Calculated properties

SevenNet-l3i5 (machine-learned potential) predicts that V2Pt3Zn (P4/mmm) has a wavenumber of the lowest-lying optical phonon at the Brillouin zone centre (negative if imaginary) of 60.83 cm-1.